GeSiS2Se2 in C2, #5
functional: PBEsol
formation energy: -0.41 eV per atom